DFT results

Within r2SCAN+rVV10//rev-vdW-DF2, N2* ⟶ 2 N* on Al3Ti(110) with Al termination (remark: the same calculation in rev-vdW-DF2 missed its lab check) is found to have a transition-state energy relative to the adsorbed reactant of 0.32 eV and an apparent activation energy relative to the gas-phase reactant of -0.36 eV.
The band of the S-H stretch of SH bonded to Hf (one mode per cell) at the reacting site after the step O-HfCl3* + H2S → O-HfCl2(SH)* + HCl (earlier: HfCl4 binds at O-H and loses Cl as HCl) on α-cristobalite SiO2(101) surface with 4.9 single silanol groups per nm² (cell area 1.6 nm²) was studied in rev-vdW-DF2 (remark: such values missed their lab check in r2SCAN+rVV10; the product may have lower forms), where its harmonic vibrational frequency equals 2568 cm^-1.
Within r2SCAN+rVV10, Cu(111) with adsorbed CrO2Cl2 and no other surface species or termination layer (non-dissociative adsorption, θ = 1.14 nm⁻²) is found to have a shortest Cl_ads–Cu_surf bond distance of 2.54 Å, a shortest O_ads–Cu_surf bond distance of 1.98 Å, a maximum change in Cr–O bond length upon adsorption of 0.256 Å and a maximum change in Cr–Cl bond length upon adsorption of 0.194 Å.
polar orthorhombic (Pca21) HfO2 ((001) film, +3% biaxial strain, single domain, axis 1 = long axis, axis 3 ∥ P (fluorite reference)) was studied in LDA (remark: not checked against measurements), where its elastic stiffness C11 equals 255 GPa, its elastic stiffness C22 equals 375 GPa, its elastic stiffness C33 equals 347 GPa, its elastic stiffness C23 equals 109 GPa, its elastic stiffness C13 equals 75 GPa and its elastic stiffness C12 equals 70 GPa.